Simulation summary

Ba(N3)2 (space group P21/m) by r²SCAN+rVV10 => shear modulus μ 12 GPa, E 32 GPa